Calculated properties

Ag$_2$HgGeTe$_4$ [I$\bar{4}$2m] by DFT-HSE06 (remark: doubtful: the gap is so narrow that the bands may be inverted) => orientationally averaged effective hole mass (harmonic average) 0.086 m_e
AlClBrI [P2$_1$/m] by rVV10 (remark: doubtful) => orientationally averaged effective hole mass (harmonic average) 2.739 m_e
TiRuAl$_2$ [F$\bar{4}$3m] by MGGAC => orientationally averaged effective hole mass (harmonic average) 0.592 m_e
AlGe$_3$C$_3$N [Pm] by AK13 => orientationally averaged effective hole mass (harmonic average) 0.491 m_e
HfSn$_3$S$_6$Se$_2$ [C2/m] by DFT-r2SCAN (remark: doubtful) => orientationally averaged effective hole mass (harmonic average) 0.790 m_e
Bi4Sr4Rb3K [I4mm] by DFT-r2SCAN (remark: doubtful) => orientationally averaged effective hole mass (harmonic average) 0.961 m_e
Pb3ZnSe3Te [R3m] by r2SCAN+rVV10 => orientationally averaged effective hole mass (harmonic average) 0.252 m_e
C$_2$BiSbO$_6$ [R3m] by optPBE-vdW (remark: doubtful) => orientationally averaged effective hole mass (harmonic average) 0.650 m_e
Po$_3$TeCl$_4$ [Cm] by optPBE-vdW => orientationally averaged effective hole mass (harmonic average) 1.283 m_e, shear modulus (VRH average) 8.64 GPa, Young's modulus (Voigt–Reuss–Hill average) 21.72 GPa, highest Gamma-point phonon wavenumber of the calculated cell 252.1 cm⁻¹, excess enthalpy over a mechanical mixture of C2/m PoCl and C2/m TeCl -3.655 meV/atom, Hill-averaged Poisson ratio 0.257
KRb3Sr4As4 [I4mm] by DFT-r2SCAN => orientationally averaged effective hole mass (harmonic average) 0.893 m_e, highest Gamma-point phonon wavenumber of the calculated cell 168.5 cm⁻¹
Pb$_2$ZrTiO$_6$ [Cm] by DFT-r2SCAN => orientationally averaged effective hole mass (harmonic average) 0.594 m_e
Al$_4$ZrTiO$_{10}$ [Amm2] by BEEF-vdW => orientationally averaged effective hole mass (harmonic average) 1.115 m_e
ZrSn$_2$Se$_6$ [P$\bar{3}$m1] by r2SCAN+D3(BJ) => orientationally averaged effective hole mass (harmonic average) 0.312 m_e
NiC$_2$N$_2$Se$_2$ [C2/m] by rVV10 (remark: doubtful: the gap is so narrow that the bands may be inverted) => orientationally averaged effective hole mass (harmonic average) 0.642 m_e
Hf$_2$N$_2$S [P6$_3$/mmc] by mBJ => orientationally averaged effective hole mass (harmonic average) 0.504 m_e
Sc$_2$SnSe$_4$ [Fd$\bar{3}$m] by TM => orientationally averaged effective hole mass (harmonic average) 0.434 m_e